Calculated properties

Task: estimate the DFT (r2SCAN) result for NaTiSe2 in R-3m.
Answer: mean atomic volume 21.2 Å³/atom

Task: estimate the hybrid DFT (HSE06) result for ilmenite-type CuVO3 in R-3.
Answer: calculated minimum direct band gap 1.46 eV

Task: estimate the DFT (r2SCAN) result for SrV2O5 in Pmmn.
Answer: K_0 71 GPa

Task: estimate the DFT (r2SCAN) result for a (01-12)-oriented LiFe6Ge5 surface in R-3m.
Answer: surface energy per unit area 1.36 J/m²

Task: estimate the DFT (r2SCAN) result for SrCaGe in Pnma.
Answer: calculated bandgap 0.75 eV

Q: What does r²SCAN+rVV10 give for a (11-1)-oriented Zn2Si2AsP3 surface in C2?
A: The surface energy per unit area is 1.07 J/m².

Task: estimate the DFT (r2SCAN) result for the (0001) surface of Sr3CrN3 in P63/m (no spin).
Answer: surface energy per unit area 0.73 J/m²

Task: estimate the r²SCAN+U result for CuV4O11 in Cm (remark: the magnetic order is undecided).
Answer: net spin moment 0.06 μB/atom

Task: estimate the DFT (r2SCAN) result for BaBS3 in P21/c.
Answer: mean atomic volume 28.1 Å³/atom

Q: What does r²SCAN+U give for MgFeGaO4 in Imma?
A: The net spin moment is 0.00 μB/atom.

Q: What does LDA against the same mixture relaxed again give for Hf2ZrC2 in R-3m (compare: mixture)?
A: The formation energy with respect to competing phases (LDA) is 49 meV per atom.

Task: estimate the DFT (r2SCAN) result for NbZn2Al in P4/mmm.
Answer: K_0 137 GPa

Q: What does DFT (r2SCAN) give for the (01-12) surface of TlY(BO3)2 in R-3?
A: The surface energy per unit area is 0.98 J/m².

Q: What does r²SCAN+rVV10 give for Ca3LaSb3 in P213?
A: The calculated minimum direct band gap is 1.07 eV.

Q: What does DFT (r2SCAN) give for NdMgNi4H7 in F-43m (remark: 4f moments left out; the magnetic order is undecided)?
A: The maximum on-site magnetic moment is 0.24 Bohr magnetons, the magnetisation μ_0M is 0.11 T, the abs(P(E_F)) is 11 % and the energy of the lowest non-ferromagnetic order relative to the ferromagnetic state is -1.3 meV per magnetic atom.

Task: estimate the DFT (r2SCAN) result for a (101)-oriented BiInS2 surface in P21/m.
Answer: WF 4.92 eV

Q: What does r²SCAN+U give for SrNi4O8 in R-3m?
A: The elastic shear modulus is 53 GPa and the E-modulus is 135 GPa.

Task: estimate the DFT (r2SCAN) result for MoZn6 in Fm-3m.
Answer: elastic shear modulus 52 GPa and E-modulus 134 GPa

Task: estimate the rev-vdW-DF2 result for Ge2Te3 in P-31m.
Answer: mean atomic volume 29.5 Å³/atom

Task: estimate the DFT (r2SCAN) result for a (221)-oriented HfCu4Si2 surface in P42/mnm.
Answer: surface energy per unit area 1.71 J/m²

Q: What does DFT (r2SCAN) give for CoAlSi in Pnma?
A: The density ρ is 4.75 g/cm³, the energy relative to competing phases is 38 meV per atom, the energy of cohesion is 4.72 eV/atom and the Fermi-level density of states is 0.48 per eV per atom.

Q: What does PBEsol+DMFT at 600 K give for Pb3Fe2F12 in P-1?
A: The magnetic-ion share of the DOS at whichever edge of that gap has the smaller share is 12 %.

Task: estimate the r²SCAN+U result for CsNiInF6 in Imma.
Answer: elastic shear modulus 27 GPa and E-modulus 69 GPa

Task: estimate the DFT (r2SCAN) result for AcTaO4 in Cmc21.
Answer: formation energy from the elements -3.53 eV/atom

Task: estimate the DFT (r2SCAN) result for alpha-Sn2P2O7 in P21/c.
Answer: density ρ 4.02 g/cm³, energy relative to competing phases 16 meV per atom and energy of cohesion 5.06 eV/atom
Experiment gives Sn2P2O7 (amorphous) a density of 4.009 g/cm³ (289.6 K, amorphous powder).

Task: estimate the the RPA on formation and cohesion (on r²SCAN's orbitals) result for V3Cr2B6 in Cmmm.
Answer: formation energy E_f at the RPA level -0.68 eV/atom

Q: What does DFT (r2SCAN) give for Ga3BN4 in Cm?
A: The density ρ is 5.77 g/cm³, the energy relative to competing phases is 271 meV per atom and the energy of cohesion is 4.80 eV/atom.

Q: What does DFT-PBEsol give for NiIrSi in Pnma?
A: The elastic shear modulus is 80 GPa and the E-modulus is 218 GPa.

Task: estimate the DFT (r2SCAN) result for HgCd2 in I4/mmm.
Answer: K_0 49 GPa

Task: estimate the PBEsol+DMFT at 600 K with a fixed double counting result for Fe2Co3 in I4/mmm.
Answer: magnetic-ion contribution to the states at the poorer edge of the DMFT gap (0 if there is no gap or a wide band sets it) 0.00 %

Task: estimate the G0W0 with spin-orbit coupling result for P4Se5 in Pna21.
Answer: calculated bandgap 2.81 eV

Q: What does r²SCAN+rVV10 give for YAgTe2 in P-421m?
A: The K_0 is 47 GPa.